Computed values

Calculations on SO₄ (#15) with r2SCAN+D3(BJ) yield a largest local spin magnetic moment μ_spin of 0.422 Bohr magnetons. Calculations on CdLi₂Te₂ (#11) (pressure: 0.5 GPa) with HSE yield a theoretical minimum direct energy gap of 1.358 eV. Calculations on La2AlSi (Amm2) (-4.5% biaxial strain in the (010) plane) with PET-OMat-S (machine-learned potential) yield an energy difference ΔE with respect to the unstrained lattice of 34.12 meV atom⁻¹ and an average in-plane normal stress (+ tensile, − compressive) of -4.593 GPa. Calculations on manganese hexafluorotitanate (MnTiF₆) (#148) with TASK yield a largest local spin magnetic moment μ_spin of 4.683 Bohr magnetons. Calculations on Pd₃CuSr₂P₄ (#115) (-1.5% (001) biaxial strain) with revTPSS yield a theoretical band gap of 0.00 eV. Calculations on CuTa₄ (#87) with r2SCAN+rVV10 yield a density of states N(E) averaged over approximately E_F ± 0.2 eV of 1.022 states/eV per atom. Calculations on iron antimonate (FeSbO₄) (#109) with r²SCAN (remark: doubtful: the gap is so narrow that the bands may be crossed or inverted) yield a theoretical band gap of 0.11 eV. With AM05, we obtain for SnFeCaSrO₆ (#216) a theoretical band gap of 0.00 eV. With r²SCAN, we obtain for Co2PdGeSi2 (P4/mmm) a density of states N(E) averaged over approximately E_F ± 0.2 eV of 0.352 states/eV per atom, a spin polarization P close to the Fermi level of -10.57 % and a largest local spin magnetic moment μ_spin of 0.778 Bohr magnetons. With PET-MAD-S 1.6 (machine-learned potential), we obtain for Hg₂Cu₄SiGeS₄Se₄ (#1) ((010) in-plane biaxial strain of -2.4%, no out-of-plane cell relaxation) an energy difference ΔE with respect to the unstrained lattice of 12.48 meV atom⁻¹ and an average in-plane normal stress (+ tensile, − compressive) of -4.167 GPa. With r2SCAN+rVV10, we obtain for hcp rubidium (#194) a density of states N(E) averaged over approximately E_F ± 0.2 eV of 0.831 states/eV per atom, a Fermi-surface average of v_F of 7.519 10⁵ m/s and an energy relative to the body-centred cubic (bcc) structure of 6.00 meV atom⁻¹. With N12, we obtain for ReLi₂O₃ (#167) (remark: not the ground state) an enthalpy of formation of -1.53 eV/atom. Calculations on MoSnS₃Se (#12) with r2SCAN+D3(BJ) yield a cell volume per atom of 21.3 Å3/atom. Calculations on Mg₂SrP₂ (#139) (same cell size and shape as BaMg₂P₂) with LMBJ yield a hole conductivity effective mass (directional harmonic mean) of 0.588 m₀. Calculations on Fe₂NpSi₂ (#139) (+4.5% (001) biaxial strain) with PBEsol+SOC (remark: doubtful) yield a magnetic moment of 0.00 μB per atom. Calculations on MgZnW2O8 (P2) with DFT-LDA yield a cell volume per atom of 10.6 Å3/atom.